First-principles data

Ni₂LaP₂ (space group I4/mmm, tetragonal), lattice parameters set to ZrNi₂P₂ values by PBEsol+DMFT -> long-time d-shell moment in the paramagnet (maximum over sites) 0.036 μ_B, max. d-shell μ_inst 0.962 μ_B, quasiparticle mass renormalization 1.125
Ga₂Co₂La (space group I4/mmm, tetragonal) by PBEsol+DMFT -> long-time d-shell moment in the paramagnet (maximum over sites) 0.168 μ_B, max. d-shell μ_inst 1.455 μ_B, quasiparticle mass renormalization 1.320